{"compound": "a-InGaZnO₄", "system": "O atom (bonded to 2 Ga; to 2 Ga and 1 Zn without the defect; 1.84 Å from the defect) at interstitial H (charge +1; as a hydroxyl; nearest metals In at 2.5 Å, In at 2.7 Å, Ga at 2.7 Å, Ga at 2.9 Å and In at 3.1 Å)", "method": "DFT (r2SCAN)", "remark": "not checked against measurements; a learned potential made the glass; without the cell's charged background, about 0.2 eV higher per unit of positive charge; with the core hole its sign may differ", "initial-state contribution to the O 1s binding energy shift from the average over O atoms in the defect-free film [eV]": -0.18, "change in the atom's initial-state O 1s binding energy on introducing the defect [eV]": -0.21}
{"compound": "amorphous oxide with a metal composition of In:Ga:Zn = 1:3:2", "system": "O atom (bonded to 2 Ga and 1 Zn; 3.15 Å from the defect) at an O vacancy (charge +2; the missing O was bonded to 2 In and 1 Zn; nearest metals In at 2.2 Å, In at 2.5 Å, Zn at 2.7 Å, Ga at 3.4 Å and Ga at 3.5 Å)", "method": "DFT (r2SCAN)", "remark": "not checked against measurements; a learned potential made the glass; includes a lasting rearrangement of the glass; without the cell's charged background, about 0.2 eV higher per unit of positive charge; with the core hole its sign may differ", "initial-state contribution to the O 1s binding energy shift from the average over O atoms in the defect-free film [eV]": 0.31, "change in the atom's initial-state O 1s binding energy on introducing the defect [eV]": 0.18}